## amorphous In-Zn oxide (In:Zn = 5:1), In atom (bonded to 6 O; 2.60 Å from the defect) at interstitial H (charge -1; as a hydroxyl; nearest metals In at 2.6 Å, In at 2.8 Å, In at 2.8 Å, In at 2.8 Å and In at 2.8 Å)
r2SCAN meta-GGA results
remark: not checked against measurements; a learned potential made the glass; it may ionize in a larger cell; metals trap two of the electrons, and in HSE06 such forms are almost never as stable as charge +1; includes a lasting rearrangement of the glass; without the cell's charged background, about 0.2 eV higher per unit of positive charge; with the core hole its sign may differ
In 1s binding energy shift in the initial-state approximation, relative to the In mean in the pristine film: 0.45 eV
initial-state In 1s core-level binding energy shift relative to the same atom in the defect-free structure: 0.19 eV